With r2SCAN, we obtain for O vacancy near the amorphous Y2O3/amorphous SiO2 interface (d = 5.3 Å from interface 1 into a-Y2O3, local coordination 3 × Y) (remark: one site in one model; the glass itself may hold the carrier; the same calculation in HSE06 missed its lab check) an ε(+1/0) − E_VBM, a-Y2O3 of 3.41 eV.